At the AM05 level, the (11-20) surface of Nb2SC MAX phase [P63/mmc] (8.2 Å film) shows a work function of 3.89 eV. According to TM, a (100) slab of Li2BaAs2 [I4/mmm] (d_slab = 9.0 Å) (remark: doubtful: it includes the strain energy of another functional's geometry) has a surface energy of 0.91 J/m². At the DFT (PBEsol) level, a neutral Cu vacancy (site 2 of 2) in YbCuAl2 [C2/m] (36-atom cell) (remark: doubtful: the average over energy may be far from the value at the Fermi level itself, and can even change the other way) shows a density of states within about 0.4 eV of the Fermi level of 2.662 states/eV per atom. According to r2SCAN meta-GGA, a (110) slab of L21 TiCu2Al (d_slab = 8.4 Å) has a mean distance to the nearest neighbour of 2.554 Å, a distance between the film's outermost nuclei of 6.412 Å and a shortest distance between two atoms of 2.537 Å. According to HSE06 hybrid DFT, a (001) slab of SrMg4Ag2 [P42/mnm] (d_slab = 6.8 Å) (remark: doubtful) has a density of states within about 0.2 eV of the Fermi level of 0.371 states/eV per atom. At the rev-vdW-DF2+SOC level, a (110) slab of Pd3NiCu2 [P4/mmm] (d_slab = 6.2 Å) shows a magnetic moment of 0.26 μB per atom. According to HSE06 hybrid DFT, Sn incorporated on the In sublattice (site 1 of 4) in CaY2In9 [P4/mmm] (1 of 18 replaced) has a substitution energy of 0.07 eV. At the HSE06 hybrid DFT level, a neutral vacancy on the As sublattice in MoPAs [C2/m] (36-atom supercell) shows a density of states within about 0.4 eV of the Fermi level of 0.288 states/eV per atom. According to r2SCAN meta-GGA, a (10-10) slab of Y3NiCu2Al3 [P-62m] (d_slab = 18.0 Å) has a mean distance to the nearest neighbour of 2.673 Å, a distance between the film's outermost nuclei of 16.75 Å and a shortest distance between two atoms of 2.530 Å. At the DFT (PBEsol) level, La substituting for Y in Y2PdGa [Fm-3m] (1 in 16) shows a density of states within about 0.4 eV of the Fermi level of 0.699 states/eV per atom. At the r2SCAN meta-GGA level, a (101) slab of TiNi3Zn2 [P4/mmm] (d_slab = 10.5 Å) shows a density of states within about 0.2 eV of the Fermi level of 0.707 states/eV per atom. According to MACE-MPA-0 (machine-learned potential), a (11-20) slab of ordered Hg0.2Zn0.8Se0.4Te0.6 [R3m] (d_slab = 8.5 Å) has a surface energy of 0.13 J/m². At the B3PW91 level, LiHSe [Ama2] shows a theoretical band gap of 4.07 eV. According to HSE06 hybrid DFT, a (001) slab of Ca2NbN3 [C2/c] (d_slab = 5.3 Å) has a mean distance to the nearest neighbour of 2.030 Å, a distance between the film's outermost nuclei of 4.785 Å and a shortest distance between two atoms of 1.857 Å. According to HSE06 hybrid DFT, the (010) surface of AgCuGeSe3 [Cc] (18.1 Å film) has a theoretical band gap of 0.81 eV. At the r2SCAN meta-GGA level, the (11-20) surface of NaLi2LaP2 [P-3m1] (8.6 Å film) shows a surface energy of 0.91 J/m². According to r2SCAN-L, ordered Cd2Se0.5S0.5Po [I-4] has an energy of mixing from Cd2SPo and Cd2SePo in the I-42d structure of 0.489 meV/atom. According to r2SCAN meta-GGA, K incorporated on the Cs sublattice in Cs2CuAuBr6 [I4/mmm] (1 of 8 replaced) has a lattice constant a of 7.652 Å, a lattice constant c of 11.28 Å, a mean distance from the doped site to its 12 nearest neighbours of 3.839 Å and a change in volume per atom of -0.844 %. At the HISS+SOC level, a (001) slab of RuGeSi [P4/nmm] (d_slab = 10.7 Å) shows a theoretical band gap of 0.00 eV. At the MACE-MPA-0 (machine-learned potential) level, NiCoRuSi2 [Pmma] shows a volume of 12.6 Å³ per atom. According to r2SCAN+rVV10, a neutral vacancy on the Si sublattice (site 1 of 3) in Ca2CoPt3Si4 [P-4m2] (30-atom supercell) (remark: doubtful) has a net spin moment of the cell of 2.612 μB. At the HSE06 hybrid DFT level, a (001) slab of NbNi4 [Imma] (d_slab = 12.2 Å) (remark: doubtful: it includes the strain energy of another functional's geometry) shows a surface energy of 2.30 J/m². According to SevenNet-0 (machine-learned potential), RuFeRhGa [F-43m] has a formation energy of -0.31 eV per atom. At the HSE06 hybrid DFT level, a neutral La vacancy in La3Rh2AgIn3 [P31m] (27-atom cell) shows a density of states within about 0.4 eV of the Fermi level of 0.520 states/eV per atom.